At the ωB97M-V//r2SCAN+rVV10 level, the reaction Al* + 3 F* + CF3COOH(g) → Al vacancy + AlF2(CF3COO)(g) + HF(g) at a top Al atom (originally bonded to 5 F) on α-AlF3(01-12), five-coordinated site (surface unit cell of 1.92 nm²) (remark: r2SCAN+rVV10 missed its lab check on which materials etch) shows an overall energy of reaction per atom etched of 5.25 eV. At the r2SCAN+rVV10 level, the reaction Y-O-H* + Ti(OMe)4 → Y-O-Ti(OMe)3* + MeOH (next cycle's ligand exchange; following O-H* + YCp3 → O-Y(C5H5)2* + CpH and then O-Y(C5H5)2* + H2O → O-Y(C5H5)(OH)* + CpH and then O-Y(C5H5)(OH)* + H2O → O-Y(OH)2* + CpH; the grafted Y is bonded to three O and one OH of the surface) on α-cristobalite SiO2(101) surface with 4.9 single silanol groups/nm² (1.63 nm² surface cell) (remark: this method missed its lab check on barriers; a surface group had already gained or lost an atom, unlike in the equation; the reference surface relaxed to a lower form; the starting fragment isn't quite the equation's) shows an intrinsic activation energy (adsorbed state to transition state) of 0.91 eV, a transition-state energy relative to the separated reactants of -1.49 eV, a reverse barrier from the adsorbed products of 0.20 eV and a maximum rise in energy from any state to a later one on the full reaction and desorption profile of 1.32 eV. According to RPBE on rescaled rev-vdW-DF2 geometries, N in place of one Sc atom in the top plane of the Sc-terminated ScSi(010) surface (axes c < a < b, N relaxes off the site) (remark: the same calculation in rev-vdW-DF2 missed its lab check on pure metals; metastable, as the impurity lies lower away from the site; reference state: run without spin, though it may be magnetic; reference state: metastable, as the impurity lies lower away from the site) has an E_segr from a like site at 4.8 Å depth to this site (negative if exothermic) of -1.36 eV. At the r²SCAN level, an O atom (bonded to 1 In, 1 Ga and 1 Zn; to 1 In, 2 Ga and 1 Zn without the defect; 3.02 Å from the defect) at interstitial H (charge +1; as a hydroxyl; nearest metals Zn at 2.4 Å, Zn at 2.4 Å, Zn at 2.5 Å, Ga at 2.6 Å and Zn at 2.6 Å) in In-Ga-Zn oxide (amorphous, 1:3:6 metal atomic ratio) (remark: such values missed their lab check; a learned potential made the glass) shows a ¹⁷O quadrupolar coupling constant C_Q of 4.05 MHz and an asymmetry parameter of the nuclear quadrupole interaction of 0.81. At the ωB97X-D3(BJ) level, the transition state of the gas-phase protolysis Sc(MeCp)3 + HCOOH → Sc(HCOO)(MeCp)2 + MeCpH (singlet path; MeCpH: 1-methylcyclopentadiene) shows a r_Sc–C (breaking bond) of 2.57 angstrom, a Mayer bond order of the breaking Sc–C bond of 0.58, a r_H–O (breaking bond) of 1.21 angstrom, a Mayer bond order of the breaking H–O bond of 0.47, a Sc-O distance (forming bond) of 2.11 angstrom and a Sc–O Mayer bond order (forming bond) of 0.42. According to rev-vdW-DF2, an ordered monolayer of the sulfonic acid C6H6O3S (R-SO3H → RSO3* + H*, R = phenyl, H* on a surface anion) on clean monoclinic ZrO2(001) (areal density 3.73 nm⁻², 1-molecule supercell) (remark: includes a rearrangement of the surface) has an average number of molecule–surface bonds of 2 per molecule and a mean bonding distance between oxygen in the molecule and zirconium in the surface of 2.35 angstrom. At the transition-state theory on r2SCAN+rVV10 with PBEsol's prefactor level, a lone Nb ad-atom on W(211) (remark: this method missed its lab check on barriers; the program warned about an electronic state; the slab's magnetism may be an artefact) shows a site-to-site jump frequency per path along the easiest direction at 25 °C of 13 s⁻¹, a site-to-site jump frequency per path along the easiest direction at 100 °C of 2500 s⁻¹, a site-to-site jump frequency per path along the easiest direction at 250 °C of 970000 s⁻¹ and a site-to-site jump frequency per path along the easiest direction at 400 °C of 2.6e+07 s⁻¹. At the HSE06 ΔSCF on r2SCAN geometries level, vanadium at the Si position next to Ga at the Si position in 4H-carborundum in P63mc (4H polytype, charge 0, on the Si site with 4 C at 1.89 to 1.90 Å and the Si site with 4 C at 1.88 to 1.89 Å, atom: V with 4 C at 1.87 to 1.94 Å, part of the defect) (remark: such values missed their lab check, which had only other elements) shows a core-level V 2p binding-energy shift relative to vanadium (V, not a vacancy) on Si's site at charge +1 of -0.52 eV. According to harmonic transition-state theory on RPBE//rev-vdW-DF2, the reaction Rh(acac)(cod)* → Rh(cyclo[CCH2CH2CHCHCH2CH2CH])(acac)* + H* on Rh(211) precovered with 5.6 Al per nm² (1.78 nm² cell, acac: acetylacetonate, cod: 1,5-cyclooctadiene) (remark: it may split as it lands; may be too fast, as any rise to the separated fragments isn't counted) has a log10(k1/s⁻¹), forward step, T = 200 °C of 10.4, a log10(k1/s⁻¹), forward step, T = 300 °C of 11.1 and a log10(k1/s⁻¹), forward step, T = 400 °C of 11.6. At the G0W0@ωB97X-D3(BJ)//ωB97X-D3(BJ) level, gaseous Al(SiCl3)Cl2 (name: dichloro(trichlorosilyl)aluminium) (remark: not checked against measurements) shows an ionization energy of occupied level 8, counted from the highest, degenerate levels grouped of 15.7 eV, an ionization energy of occupied level 9, counted from the highest, degenerate levels grouped of 18.0 eV, an ionization energy of occupied level 10, counted from the highest, degenerate levels grouped of 25.5 eV and an ionization energy of occupied level 11, counted from the highest, degenerate levels grouped of 26.6 eV. At the PBEsol level, tin diffusion along the CSL heterointerface of Ru(0001) and Ti-terminated TiN(111) (periodic interface cell with 16:13 surface cells, 13.9° between the lattices, TiN strain 0.3% × 0.3%) (remark: the same calculation in r2SCAN missed its lab check; an idealized interface) shows a segregation energy from the Ru lattice interior, most stable bulk site as reference (negative = stable segregation) of -0.86 eV. According to RPBE-D3//r2SCAN+rVV10, SnCl4 adsorbed on Si(111), with one H on each top Si atom (coverage 0.87 per nm², intact) (remark: not checked against measurements) has an adsorption energy (negative if bound) of -0.33 eV. At the RPBE//rev-vdW-DF2 level, CH3 adsorbed on Al/Sc-terminated Al3Sc(111) precovered with 5.2 I per nm² (1.16 nm² cell) (remark: the same calculation in rev-vdW-DF2 missed its lab check on clean surfaces) shows an adsorption energy E_ads (negative = bound) of -1.24 eV and a shift in adsorption energy vs. the clean surface (positive if weaker) of 0.42 eV. At the r2SCAN+rVV10 level, the band of the rock of CH3 bonded to Si (the 3rd highest in wavenumber of 3 such; one mode per cell) at the reacting site after the step O-H* + SiMe3Cl → O-SiMe3* + HCl on hydroxylated monoclinic HfO2(-111), with 2.3 terminal OH and 2.3 bridging OH per nm² (1.3 nm² cell) (remark: such values missed their lab check in r2SCAN+rVV10; the product may have lower forms) shows a vibrational frequency in the harmonic approximation of 671 cm^-1 and a harmonic frequency with H replaced by D of 504 cm^-1. At the r2SCAN with semicore states level, an In atom (bonded to 5 O at 2.09 to 2.16 Å) in In-Ga-Zn oxide (amorphous, 3:1:1 metal atomic ratio) (pristine, quenched model 8) (remark: such values missed their lab check, which had only other elements; a learned potential made the glass) shows a ¹¹⁵In quadrupolar coupling constant C_Q of 266 MHz. At the binary-encounter-Bethe (BEB) theory on G0W0 levels//ωB97X-D3(BJ) level, gaseous GeCl3Br (name: bromotrichlorogermane) (remark: not checked against measurements) shows an electron-impact ionization rate constant (Maxwellian EEDF, Te = 2 eV) of 2.8e-16 m³/s, an electron-impact ionization rate constant (Maxwellian EEDF, Te = 3 eV) of 2.9e-15 m³/s, an electron-impact ionization rate constant (Maxwellian EEDF, Te = 5 eV) of 2.2e-14 m³/s and an electron-impact ionization rate constant (Maxwellian EEDF, Te = 10 eV) of 1.2e-13 m³/s. According to HSE06 ΔSCF on r2SCAN+rVV10 geometries, a Ta atom (in C8H24N4Ta; bonded to 4 N, and to O of the surface) of the adsorbed product of the step O-H* + Ta(NMe2)5 → O-Ta(NMe2)4* + HNMe2 on hydroxylated β-Ga2O3(010), with 5.8 terminal OH and 5.8 bridging OH per nm² (coverage 0.73 per nm²) (remark: not checked against measurements; the product may have lower forms; less sure for a transition metal in a compound) has a Ta 4f7/2 core-level shift vs. Ta bonded to 5 N in gas-phase pentakis(dimethylamido)tantalum of -0.14 eV. According to harmonic transition-state theory on r2SCAN+rVV10//rev-vdW-DF2, the splitting of surface-bound AlI3 into adsorbed AlI2 and one iodine adatom on the aluminum-terminated (110) face of Al3Ti precovered with 8.6 bromine atoms per square nanometer (1.4 nm² surface supercell) (remark: the same calculation in rev-vdW-DF2 missed its lab check on clean surfaces' barriers; the surface itself rearranges; the layer rearranges into a lower form than its reference; an adsorbed state may be short-lived; it may split as it lands; the layer has a lower arrangement that the search missed; counts from the reactant's rearranged layer; the top may be too high, as its layer is in a higher form than the reactant's; may include a further rebuilding of the surface; may be too fast, as any rise to the separated fragments isn't counted) has a log10(k1/s⁻¹), forward step, T = 200 °C of -4.1, a log10(k1/s⁻¹), forward step, T = 300 °C of -1.3 and a log10(k1/s⁻¹), forward step, T = 400 °C of 0.7. At the r²SCAN level, the 36 Zn atoms in In-Ga-Zn oxide (amorphous, 1:1:2 metal atomic ratio) (pristine, quenched model 7) (remark: not checked against measurements; a learned potential made the glass) shows a SD over atoms of the Zn 1s chemical shift (initial state) of 0.25 eV, a most negative Zn 1s core-level binding-energy shift from the average (initial-state approximation) of -0.47 eV and a maximum initial-state Zn 1s binding-energy shift relative to the mean over these atoms of 0.69 eV. At the LAK ΔSCF on r2SCAN geometries level, a Zn atom (neighbours O at 1.95, 1.97 and 2.04 Å; H at 1.61 Å; nearest metal Zn at 2.80 Å; 1.61 Å from the defect) at an O vacancy holding two H (charge 0; as two H on metals; the missing O was bonded to 1 In and 2 Zn; nearest metals Zn at 1.9 Å, In at 2.1 Å, Zn at 2.1 Å, Zn at 2.8 Å and Zn at 3.0 Å) in In-Ga-Zn oxide (amorphous, 5:1:6 metal atomic ratio) (remark: not checked against measurements; a learned potential made the glass; includes a lasting rearrangement of the glass) shows a Zn 2p chemical shift in binding energy, referenced to the average of all Zn sites in the defect-free film of 0.14 eV. According to rev-vdW-DF2, the reaction Al(CH3)2Cl* → Al(CH3)2* + Cl* on Al/Co-terminated CoAl(110) precovered with 6.6 CO per nm² (0.91 nm² cell) has a TS Al···Cl distance (bond cleavage) of 3.42 angstrom, a modulus of the imaginary harmonic frequency of the transition structure on a rigid slab of 63 cm^-1, a q_Bader(ads) at the TS of 0.18 e and a change in forward activation energy on including zero-point energy of -0.01 eV. According to HSE06-D3(BJ)//r2SCAN+rVV10, the etch reaction ScF3(s) + 3 CH3SH(g) → Sc(SCH3)3(g) + 3 HF(g) of ScF3 bulk phase in Pm-3m (remark: only r2SCAN+rVV10 has a lab check's verdict) has an overall energy of reaction per atom etched of 6.29 eV. According to TASK, oxygen vacancy (V_O) close to the interface between amorphous HfO2 and amorphous Al2O3 (1.9 Å into the a-HfO2 from interface 1) (remark: one site in one model; shallow levels aren't counted; the defect moves or rebonds away from this site; a lower structure may be missing) has a lowest-formation-energy charge state with the Fermi level at the valence band edge of amorphous HfO2 of 2 e and a q at EF = E_CBM of amorphous HfO2 of -2 e. According to harmonic transition-state theory on rev-vdW-DF2, the reaction Ru(acac)3* → Ru(acac)2* + acac* on Ru(10-15) precovered with 8.9 H per nm² (1.69 nm² cell, acac: acetylacetonate) (remark: this method missed its lab check on clean surfaces' barriers; may be too fast, as any rise to the separated fragments isn't counted) has a log10(k1/s⁻¹), forward step, T = 200 °C of 10.1, a log10(k1/s⁻¹), forward step, T = 300 °C of 10.7, a log10(k1/s⁻¹), forward step, T = 400 °C of 11.0 and a decadic logarithm of the reactive sticking coefficient at 300 °C in the absence of blocking by the layer of 0.0.